First-principles data

LiRhTe2 [P-3m1], (0001)-oriented surface | r2SCAN | molecular H2O adsorption energy (DFT, r2SCAN) -0.74 eV
Pb7Ti16O46(CO2) [C2/m] | B3LYP | magnetic moment per atom 0.00 μB/atom
Lu2Zr2O7 [C2/m], gap: HSE06 | the Bethe-Salpeter equation (on r2SCAN's bands) | lowest singlet exciton binding energy from the Bethe–Salpeter equation 0.722 eV | energy separation from S1 to the first bright excitonic state 0.000 meV | offset above S1 of the lowest singlet exciton that is not optically dark 0.000 meV | E(S1) − E(T1) 117.7 meV
Ca2AgSn2 [C2/m] | r2SCAN | density ρ 5.23 g/cc | E_hull (compound itself excluded from the hull) 10 meV/atom | cohesive energy per atom 3.34 eV atom⁻¹ | DOS(EF) 0.33 per eV per atom
Ca4Al6O12Se [I-43m] | r2SCAN | magnetic moment per atom 0.00 μB/atom
Tl2HgSnSe4 [I-42m] | r2SCAN | E_form -0.44 eV atom⁻¹
Sr8Cu8ClF31 [Cm] | r2SCAN+U | E_form -3.03 eV atom⁻¹
Co2GaGe [Fm-3m] | r2SCAN | shear modulus μ 57 GPa | modulus of elasticity in tension 154 GPa
CaCd3O4 [Cmmm] | r2SCAN | E_form -1.76 eV atom⁻¹
CdGaAsS [R3m] | r2SCAN+rVV10 | calculated Eg^dir 1.04 eV
fluorite-type AuAl2, (111)-oriented surface | r2SCAN | E_surf 1.21 J/m2
SrCrTeO6 [P312] | r2SCAN | calculated E_gap 0.95 eV